Computed values

formula	symmetry	functional	ε(0)
N3 P1 Si1	Amm2, no. 38	DFT-PBE	9.0